orthorhombic Pbcn HfO<sub>2</sub>, clamped to the polar phase's (001) plane at +1% biaxial strain, in its own lowest orientation | RPA@r2SCAN on r2SCAN+rVV10 geometries (remark: not checked against measurements) | energy relative to the polar Pca21 film: 98.4 meV per formula unit